LaSbSc₂O₆ (R32, No. 155), pressure: 16 GPa by mBJ => mean electron effective mass 0.44 m_e
CdSn₃O₄ (P4mm, No. 99) by rev-vdW-DF2 => formation energy -1.26 eV/atom